Compound	Case	Method	Remark	Shift of the mean ΔBE (O 1s − In 3d) from its value in crystalline In2O3 [eV]	Change in the site-averaged binding-energy spacing ΔE_B(O 1s − Ga 2p) on going from crystalline β-Ga2O3 to the sample [eV]	Shift of the mean ΔBE (O 1s − Zn 2p) from its value in crystalline ZnO [eV]
InGaZnO4 in a low-density amorphous state at 4.75 g/cm³	defect-free, quenched sample 8	LAK ΔSCF on r2SCAN geometries	such values missed their lab check; a learned potential made the glass	0.07	-0.30	-0.42